Computed values

crystal  space group  system  method  surface energy [J/m2]
Au2 Hg1  Immm  (121) facet  r²SCAN+rVV10  0.92